First-principles data

CaMgCu (space group P21/c)
functional: PET-MAD-S 1.6 (machine-learned potential)
volume per atom: 23.0 Å³/atom

Cu4BeZnGe2Se6Te2 (space group #6)
functional: r²SCAN
volume per atom: 22.4 Å³/atom

MgCrO3 (space group R-3)
functional: MACE-MPA-0 (machine-learned potential)
volume per atom: 10.2 Å³/atom

KHfO3 (space group #12)
functional: GGA-PBEsol
volume per atom: 14.0 Å³/atom

WSi3O8 (space group #71)
functional: r²SCAN
volume per atom: 8.7 Å³/atom

Mn5Co6Si (space group #71)
functional: GGA-PBEsol
volume per atom: 11.0 Å³/atom

Ti3Ir2Zn3 (space group #189)
functional: r²SCAN
volume per atom: 15.6 Å³/atom

Pd4Ag5 (space group #139)
functional: GGA-PBEsol
volume per atom: 15.6 Å³/atom

Cs2WOBr2Cl3 (space group #42)
functional: r²SCAN
volume per atom: 31.4 Å³/atom

Ti6TaMoCu4 (space group #139)
functional: GGA-PBEsol
volume per atom: 14.7 Å³/atom

Co2Pt2Ni3 (space group #139)
functional: r²SCAN
volume per atom: 12.1 Å³/atom

Mg4NbSbAs6 (space group #8)
functional: GGA-PBEsol
volume per atom: 26.8 Å³/atom

HfZrNi2Au (space group Cmmm)
functional: r²SCAN
volume per atom: 16.0 Å³/atom

Cu4ZnHgGe2S2Se6 (space group #8)
functional: PET-OMAD-S (machine-learned potential)
volume per atom: 21.2 Å³/atom

Al2GaB3N6 (space group P31m)
functional: r²SCAN
volume per atom: 8.3 Å³/atom

SrCaAuO2Cl (space group #10)
functional: GGA-PBEsol
volume per atom: 20.0 Å³/atom